DFT results

* CaGaAlS4 (Cmcm): HSE06 hybrid DFT (remark: doubtful) hole eff. mass (directional harmonic avg.) 1.346 m_0